vdW-DF2 predicts that ZnEt2 adsorbed on bare β-Mo2N(001) (associative (non-dissociative) adsorption at 0.69 nm⁻²) (remark: the surface is metastable, as it has a lower form; at best metastable, as a reacted form is lower in r2SCAN+rVV10) has a closest bonding distance of adsorbate Zn to surface Mo of 2.73 angstrom.